Computed values

CaBiBrCl (space group R-3m)
functional: r2SCAN+rVV10
density: 4.62 g/cm³
energy above competing phases: 50 meV/atom
cohesive energy: 3.75 eV/atom

GdAg4In (space group F-43m)
functional: DFT (r2SCAN)
energy of formation: -0.24 eV/atom

C6H8O4Se2 (space group P-1)
functional: r2SCAN+rVV10
net moment: 0.00 μB/atom

L12 CrNi3
functional: DFT (r2SCAN)
net moment: 0.55 μB/atom

La2NiO4 (space group Cmce)
functional: r2SCAN+U
largest altermagnetic splitting: 0.14 eV
mean altermagnetic splitting: 0.015 eV
lead of the best altermagnetic order over the best other: -0.2 meV per magnetic atom

CaBiF7 (space group P21/m)
functional: DFT (r2SCAN)
remark: the crystal is unstable
energy to give off F2: 1.40 eV per molecule

La2ZrS5 (space group C2/c)
functional: DFT (r2SCAN)
density: 4.58 g/cm³
energy above competing phases: 53 meV/atom
cohesive energy: 5.78 eV/atom
experiment: La2ZrS5 (Pnma): density = 5.065 g/cm³ (X-ray)

KMnO2 (space group Pmmn)
functional: r2SCAN+U+rVV10
density: 4.04 g/cm³

Ba2MnTcO6 (space group P-3m1)
functional: r2SCAN+U
largest atomic moment: 2.58 μB
magnetisation: 0.00 T
lead of parallel spins over the best other order: -118 meV per magnetic atom

RbNaMoO4 (space group Cc)
functional: r2SCANh
calculated least direct gap: 6.17 eV
density: 3.12 g/cm³
energy above competing phases: 50 meV/atom

CsLuCdTe3 (space group Cmcm)
functional: DFT (r2SCAN)
density: 5.92 g/cm³
energy above competing phases: -9 meV/atom
cohesive energy: 3.40 eV/atom
experiment: density = 6.106 g/cm³ (orthorhombic, X-ray density)

silver hexafluoroantimonate (space group R-3)
functional: r2SCAN+rVV10
energy of formation: -2.24 eV/atom

ilmenite-type sodium manganese trichloride
functional: DFT (r2SCAN)
largest atomic moment: 4.45 μB
magnetisation: 0.00 T
lead of parallel spins over the best other order: -1 meV per magnetic atom

Ga2VO4(PO4) (space group C2)
functional: r2SCAN+U
shear modulus: 18.8 GPa
Young's modulus: 36.8 GPa

Sr4CaPtPb2 (space group Fmmm)
functional: DFT (r2SCAN)
net moment: 0.06 μB/atom

Ti4Ru7Sn4 (space group P-43m)
functional: DFT (r2SCAN)
net moment: 0.00 μB/atom

CoNi8In5 (space group Amm2)
functional: DFT (r2SCAN)
remark: the magnetic order is undecided
largest atomic moment: 1.95 μB
magnetisation: 0.00 T
size of the spin polarisation at Fermi level: 0.0 %
lead of parallel spins over the best other order: -4 meV per magnetic atom

KTaMoO6 (space group R3)
functional: DD-r2SCANH with spin-orbit coupling
excess of the least direct gap over the band gap by DD-r2SCANH: 0.02 eV

Y3BiSe6 (space group P21/m)
functional: r2SCAN+rVV10
energy of formation: -1.73 eV/atom

Lu(OH)3 (space group Cc)
functional: r2SCAN+D4
net moment: 0.00 μB/atom

(CNCl)4(CCl4) (space group P-4)
functional: r2SCAN+rVV10
energy of formation: 0.14 eV/atom

CuAl2Si2N5 (space group P21)
functional: DFT (r2SCAN)
volume: 10.0 Å³/atom

LiBeN (space group Pnma)
functional: the learned potential PET-MAD, at its own relaxed structure and not DFT's
volume, as a learned potential alone relaxes it: 6.61 Å³ per atom
formation energy, as a learned potential alone relaxes it: -0.910 eV per atom
energy above rivals, as a learned potential alone relaxes it: 93 meV per atom

Ba2CoO4 (space group Cmcm)
functional: DFT (r2SCAN)
density: 5.15 g/cm³
cohesive energy: 5.09 eV/atom

hexagonal elpasolite Cs2NaAlF6 (space group R-3m)
functional: DFT (r2SCAN)
density: 4.37 g/cm³
energy above competing phases: -34 meV/atom
cohesive energy: 4.57 eV/atom

OsSiSe (space group P21/c)
functional: DFT (r2SCAN)
shear modulus: 121 GPa
Young's modulus: 292 GPa

AsHBr2 (space group P21/c)
functional: r2SCAN+D4
energy of formation: -0.31 eV/atom

nickel manganite (space group Fdd2)
functional: r2SCAN+U
net moment: 0.00 μB/atom
experiment: NiMn2O4 (Fd-3m): saturation moment per atom = 0.0943 μB (cation distribution parameter y = 0.80)

Li3Si (space group P63/mmc)
functional: DFT (PBE)
net moment: 0.00 μB/atom

PtCOI2 (space group P-1)
functional: r2SCAN+D4
energy of formation: -0.42 eV/atom

La2C6Sb (space group P-3m1)
functional: r2SCAN+rVV10
calculated band gap: 0.00 eV

Cs4Ge3Br12 (space group R-3m)
functional: r2SCAN+rVV10
net moment: 0.00 μB/atom